r2SCAN-L gives FeGe2 (iron digermanide) [I4/mcm, no. 140] (under uniaxial strain of +0.75% in the [001] direction) a magnetic moment per atom of 0.44 μ_B/atom. PET-MAD-S 1.6+D3(BJ) (machine-learned potential) predicts that ordered Ga0.5Al0.5Te0.125Se0.875 [P3m1, no. 156] (+1.5% equibiaxial strain in (0001), other strain components zero) has an energy difference ΔE with respect to the unstrained lattice of 4.187 meV per atom and a ⟨σ_∥⟩ (tension positive) of 1.713 GPa. PBEsol predicts that Cd2 Pb1 Se1 Te2 [Cm, no. 8] has an average volume per atom of 35.0 Å^3/atom. r2SCAN predicts that Y2BiO2 [I4/mmm] has an average volume per atom of 20.2 Å^3/atom. optB88-vdW predicts that GeBi2S4 [I-4m2] (remark: doubtful: it includes the strain energy of another functional's geometry) has a formation enthalpy of -0.35 eV atom⁻¹. r2SCAN predicts that In1 Mg1 Ru1 [Amm2, no. 38] has an average volume per atom of 17.0 Å^3/atom. r2SCAN predicts that BaPbO2 [P4/mmm] (on the lattice of BaCaO2) has an average nearest-neighbor distance of 2.616 angstrom and a mean distance between the lead site and the 6 closest atoms of 2.623 angstrom. optPBE-vdW gives Al1 Hf1 Ni1 Pd1 [P63mc, no. 186] a density of states within about 0.2 eV of the Fermi energy of 0.607 states/eV per atom and an energy relative to the P-3m1 phase of 12.57 meV per atom. r2SCAN+rVV10 predicts that CrB-type VB [Cmcm] (-3% uniaxial strain along [010]) has a density of states within about 0.2 eV of the Fermi energy of 0.275 states/eV per atom and a ⟨v_F⟩ of 3.947 10⁵ m/s. GFN1-xTB (tight binding) predicts that Mo1 Nb7 [I4/mmm, no. 139] has an elastic stiffness constant C44 of 47.67 GPa and a ν (Hill average) of 0.336. PET-OMat-S+D3(BJ) (machine-learned potential) gives HgCl2 [Pnma] (+1.5% biaxial strain in the (100) plane) an energy difference ΔE with respect to the unstrained lattice of 0.929 meV per atom and a ⟨σ_∥⟩ (tension positive) of 0.321 GPa. r2SCAN predicts that Ag2 F5 In1 [Cmcm, no. 63] (-1% isotropic strain within the (010) plane) has a calculated minimum direct band gap of 1.578 eV. r2SCAN0 predicts that ordered In0.5Ga0.5P0.25Sb0.75 [P3m1, no. 156] (6 GPa) (remark: doubtful) has a calculated minimum direct band gap of 0.558 eV. PBEsol predicts that Co1 Ni1 Pt2 Sc4 [R-3m, no. 166] (8 GPa) has a density of states within about 0.2 eV of the Fermi energy of 0.614 states/eV per atom. r2SCAN+rVV10 predicts that S6 Sn2 W1 [C2/m, no. 12] has a lattice parameter a of 16.07 angstrom, a length of lattice vector b of 3.527 angstrom, a c-axis length of 7.250 angstrom, a density of 5.067 g/cm^3, an average nearest-neighbor distance of 2.467 angstrom and a lattice angle β of the conventional cell of 101.7 °. LAK gives Bi1 La5 Se4 [I4/m, no. 87] (remark: doubtful: it includes the strain energy of another functional's geometry) a formation enthalpy of -1.91 eV atom⁻¹.